Calculated properties

According to DFT-r2SCAN, the (001) surface of Mn3Co4Al (I4/mmm) (ending in 2 Co over 2 Mn) has a work function Φ of 4.21 eV.